Computed values

compound	space group	case	functional	result	measured
W7Al	P4/mmm	-	r2SCAN	density 17.32 g/cm³; cohesive energy 7.36 eV/atom; states at Fermi level 0.532 per eV per atom	-
K6CdP2Te	R-3m	-	r2SCAN	density 2.30 g/cm³; energy above competing phases 1 meV/atom; cohesive energy 2.23 eV/atom	-
Ba2SmMgN3	P21	-	r2SCAN+rVV10	density 6.04 g/cm³; energy above competing phases 71 meV/atom	-
zirconium tungsten nitride (ZrWN2)	Pnma	-	r2SCAN	density 11.38 g/cm³; cohesive energy 6.99 eV/atom; states at Fermi level 0.32 per eV per atom	-
La2TiAu4O2	Cmcm	-	r2SCAN	density 11.15 g/cm³; cohesive energy 5.26 eV/atom; states at Fermi level 0.351 per eV per atom	-
NaZn2Po2	C2/m	no spin	r2SCAN	density 5.67 g/cm³; cohesive energy 2.04 eV/atom	-
ZnPdScF7	P-1	-	r2SCAN	density 4.40 g/cm³; energy above competing phases 21 meV/atom; cohesive energy 4.46 eV/atom	-
titanium aluminum carbide (Ti2Al4C5)	R-3m	-	r2SCAN	density 3.64 g/cm³; energy above competing phases 74 meV/atom; cohesive energy 6.04 eV/atom; states at Fermi level 0.18 per eV per atom	-
SnVO3F	P21	-	r2SCAN+rVV10	density 5.75 g/cm³; energy above competing phases 26 meV/atom; cohesive energy 5.43 eV/atom; states at Fermi level 0.08 per eV per atom	-
aluminum rhodium selenide (Al2RhSe5)	Pmn21	-	r2SCAN+rVV10	density 5.05 g/cm³; energy above competing phases 79 meV/atom; cohesive energy 4.09 eV/atom; states at Fermi level 0.23 per eV per atom	-
ScIrSbTe5	C2/m	-	r2SCAN+rVV10	density 7.25 g/cm³; energy above competing phases 85 meV/atom; cohesive energy 3.94 eV/atom; states at Fermi level 0.39 per eV per atom	-
Fe3SbO6	P-3	-	r2SCAN+U+rVV10	density 4.53 g/cm³; energy above competing phases 225 meV/atom	-
gold tin oxide (Au2SnO4)	P-1	-	r2SCAN+rVV10	density 10.35 g/cm³; energy above competing phases 94 meV/atom; cohesive energy 4.04 eV/atom	-
lanthanum rhodium boride (LaRhB)	Pnma	-	r2SCAN	density 7.49 g/cm³; energy above competing phases 205 meV/atom; cohesive energy 5.73 eV/atom; states at Fermi level 0.54 per eV per atom	-
AgCo2O4	P2/c	-	r2SCAN+U	density 5.74 g/cm³; energy above competing phases 77 meV/atom	-
Mg5Se3	I4/mmm	-	r2SCAN+rVV10	density 3.40 g/cm³; energy above competing phases 154 meV/atom; cohesive energy 3.10 eV/atom; states at Fermi level 0.26 per eV per atom	-
HfGe2N4	P-3m1	-	r2SCAN	density 7.43 g/cm³; cohesive energy 5.42 eV/atom	-
transjordanite (dinickel phosphide)	-	-	r2SCAN+rVV10	density 7.61 g/cm³; cohesive energy 4.96 eV/atom; states at Fermi level 0.63 per eV per atom	density = 7.33 g/cm³ (300 K)
CaNF	P4/nmm	-	r2SCAN	density 3.15 g/cm³; energy above competing phases 76 meV/atom; cohesive energy 4.95 eV/atom	-
barium magnesium telluride (BaMg2Te3)	Immm	-	r2SCAN	density 4.72 g/cm³; energy above competing phases 87 meV/atom; cohesive energy 3.37 eV/atom	-
barium hafnium tungsten oxide (BaHfWO6)	P-1	-	r2SCAN	density 6.84 g/cm³; energy above competing phases 42 meV/atom; cohesive energy 6.85 eV/atom	-
thorium protactinium zirconium antimonide (ThPaZr2Sb2)	I4mm	-	r2SCAN	density 9.32 g/cm³; energy above competing phases 111 meV/atom; cohesive energy 5.43 eV/atom; states at Fermi level 1.05 per eV per atom	-
Mn3TiTc2O9	Cc	-	r2SCAN+U	density 5.59 g/cm³; energy above competing phases 30 meV/atom	-
CuTi2SbO6	P-1	-	r2SCAN+rVV10	density 5.35 g/cm³; energy above competing phases 80 meV/atom; cohesive energy 5.81 eV/atom	-